Computed values

| Formula | Space group | System | Functional | Remark | Result |
|---|---|---|---|---|---|
| InGa<sub>2</sub>As<sub>2</sub>Sb | P3m1 | Ga<sub>In</sub><sup>0</sup>, 24 atoms per supercell | DFT-PBE | doubtful | density of electronic states g(E) within roughly 0.4 eV on either side of the Fermi level 0.036 states/eV per atom |
| Fe<sub>3</sub>NiSb<sub>3</sub>As<sub>5</sub> | Pm | - | DFT-r2SCAN | - | density of electronic states g(E) within roughly 0.4 eV on either side of the Fermi level 0.354 states/eV per atom; near-E<sub>F</sub> spin polarization -31.45 %; maximum local spin moment 1.372 μ_B |
| Co<sub>3</sub>Ga | P6<sub>3</sub>/mmc | - | DFT-PBE | - | density of electronic states g(E) within roughly 0.4 eV on either side of the Fermi level 1.326 states/eV per atom; near-E<sub>F</sub> spin polarization -65.49 %; maximum local spin moment 1.278 μ_B |
| PdTeSe | P3m1 | - | DFT-PBE | - | density of electronic states g(E) within roughly 0.4 eV on either side of the Fermi level 0.412 states/eV per atom |
| ordered Hf<sub>0.6</sub>Zr<sub>0.4</sub>N | R-3m | H<sub>i</sub><sup>0</sup>, 30 atoms per supercell | DFT-PBEsol | - | density of electronic states g(E) within roughly 0.4 eV on either side of the Fermi level 0.298 states/eV per atom |
| CrSi2-type tantalum digermanide | - | - | DFT-PBE | - | density of electronic states g(E) within roughly 0.4 eV on either side of the Fermi level 0.320 states/eV per atom |
| full-Heusler Ni<sub>2</sub>MnSn | - | - | DFT-PBE | - | density of electronic states g(E) within roughly 0.4 eV on either side of the Fermi level 0.645 states/eV per atom; near-E<sub>F</sub> spin polarization -25.95 %; maximum local spin moment 3.365 μ_B |
| Co<sub>3</sub>NiSi<sub>8</sub> | Pm-3m | Cu<sub>Co</sub>, 1/6 substitution | SCAN | - | density of electronic states g(E) within roughly 0.4 eV on either side of the Fermi level 0.186 states/eV per atom |
| zirconium mononitride (ZrN) | P6<sub>3</sub>/mmc | Hf<sub>Zr</sub>, 5.56% Hf substitution | DFT-PBEsol | - | density of electronic states g(E) within roughly 0.4 eV on either side of the Fermi level 0.262 states/eV per atom |
| Ta2NbC3 | Immm | - | DFT-r2SCAN | - | density of electronic states g(E) within roughly 0.4 eV on either side of the Fermi level 0.307 states/eV per atom |
| HfNbS<sub>4</sub> | P-3m1 | V<sub>S</sub><sup>0</sup> (next to 3 Hf), 24 atoms per supercell | optB88-vdW | - | density of electronic states g(E) within roughly 0.4 eV on either side of the Fermi level 0.506 states/eV per atom |
| AgAl<sub>5</sub> | C2/m | Cd<sub>Ag</sub>, 1/6 substitution | TPSS | - | density of electronic states g(E) within roughly 0.4 eV on either side of the Fermi level 0.371 states/eV per atom |
| ordered Hf<sub>0.5</sub>Zr<sub>3.5</sub>CN<sub>3</sub> | Pm | - | DFT-r2SCAN | - | density of electronic states g(E) within roughly 0.4 eV on either side of the Fermi level 0.277 states/eV per atom; alloy formation enthalpy from the R-3m parent compounds Hf<sub>4</sub>CN<sub>3</sub> and Zr<sub>4</sub>CN<sub>3</sub> 1.361 meV/atom |
| NbWSe<sub>3</sub>Te | P3m1 | - | r²SCAN+rVV10 | doubtful: the average over energy may be far from the value at the Fermi level itself, and can even change the other way | density of electronic states g(E) within roughly 0.4 eV on either side of the Fermi level 0.453 states/eV per atom |
| Be2YN2Br | P-6m2 | Te substituting for Br, 1 in 4 | LAK | doubtful: the average over energy may be far from the value at the Fermi level itself, and can even change the other way | density of electronic states g(E) within roughly 0.4 eV on either side of the Fermi level 0.246 states/eV per atom |
| HfTaSi<sub>4</sub> | Pmma | - | AM05 | - | density of electronic states g(E) within roughly 0.4 eV on either side of the Fermi level 0.381 states/eV per atom |
| tr3-calcium disilicide | - | - | LAK | doubtful | density of electronic states g(E) within roughly 0.4 eV on either side of the Fermi level 0.128 states/eV per atom |
| Li<sub>5</sub>ScN<sub>2</sub>Te | P4/mmm | Li<sub>i</sub><sup>0</sup>, 36 atoms per supercell | DFT (LDA) | doubtful: the average over energy may be far from the value at the Fermi level itself, and can even change the other way | density of electronic states g(E) within roughly 0.4 eV on either side of the Fermi level 0.075 states/eV per atom |
| Ag<sub>2</sub>CuSn | Pmn2<sub>1</sub> | In<sub>Sn</sub>, 1/8 substitution | DFT-PBEsol | - | density of electronic states g(E) within roughly 0.4 eV on either side of the Fermi level 0.269 states/eV per atom |
| A15 Mo3Ga | Pm-3n | Li substituting for Ga, 1 in 8 | DFT-PBE | doubtful: the average over energy may be far from the value at the Fermi level itself, and can even change the other way | density of electronic states g(E) within roughly 0.4 eV on either side of the Fermi level 0.459 states/eV per atom |
| HfTiBN | R3m | - | DFT-PBE | - | density of electronic states g(E) within roughly 0.4 eV on either side of the Fermi level 0.245 states/eV per atom |
| ThIrGa | P31m | - | DFT (LDA) | - | density of electronic states g(E) within roughly 0.4 eV on either side of the Fermi level 0.637 states/eV per atom |
| NbWMo<sub>2</sub>Ru<sub>2</sub>Al<sub>2</sub> | P-4m2 | Zn<sub>Al</sub> (site 1 of 2), 25% Zn substitution | DFT-PBE | - | density of electronic states g(E) within roughly 0.4 eV on either side of the Fermi level 0.925 states/eV per atom |
| TaCrAlC | P-3m1 | - | DFT-PBEsol | doubtful: the average over energy may be far from the value at the Fermi level itself, and can even change the other way | density of electronic states g(E) within roughly 0.4 eV on either side of the Fermi level 0.598 states/eV per atom |